Simulation summary

Vanadium (V, which isn't a vacancy) on Hf's site in monoclinic HfO2 in P21/c (charge -2, spin 3/2, about C1 symmetry, nucleus: Hf with 7 O at 2.01 to 2.27 Å, 3.11 Å from the atom with the most spin) was studied in HSE06 (remark: hardly checked against measurements for such a metal; the isotropic part lacks core polarization), where its isotropic ¹⁷⁷Hf hyperfine coupling a equals 3.52 MHz and its axial ¹⁷⁷Hf hyperfine coupling b (A∥ = a + 2b) equals 0.09 MHz.